FeVAs2O8F2 (space group No. 2)
functional: PBEsol
magnetization M: 0.36 μ_B/atom

La2MnIr2 (space group No. 12)
functional: PBEsol
magnetization M: 0.00 μ_B/atom

Cr2TiTe2Se2 (space group No. 8)
functional: r2SCAN
magnetization M: 1.13 μ_B/atom

Tl2RuCl2Br4 (space group No. 12), -0.75% biaxial strain in the (010) plane
functional: HSE06
magnetization M: 0.22 μ_B/atom

TiCo7 (space group No. 187), +0.75% biaxial strain in the (0001) plane
functional: r2SCAN
remark: doubtful
magnetization M: 1.21 μ_B/atom

Ba2MnTaO6 (space group Fm-3m)
functional: revTPSS
magnetization M: 0.40 μ_B/atom

Ca2NiO3Br (space group P4/nmm)
functional: optB86b-vdW
magnetization M: 0.13 μ_B/atom

LaMnGe (space group No. 59), spins 90° spiral
functional: HSE06
magnetization M: 0.00 μ_B/atom

MnPd2Al4 (space group No. 166), spins alternating (10-10) planes
functional: HISS
magnetization M: 0.00 μ_B/atom

L12 VPd3, +1.5% uniaxial strain along [001]
functional: PBEsol
magnetization M: 0.31 μ_B/atom

SrReF6 (space group No. 166), on the lattice of BaReF6
functional: AM05
magnetization M: 0.38 μ_B/atom

LuCrO4 (space group No. 15), on the lattice of LuMoO4
functional: r2SCAN
magnetization M: 0.17 μ_B/atom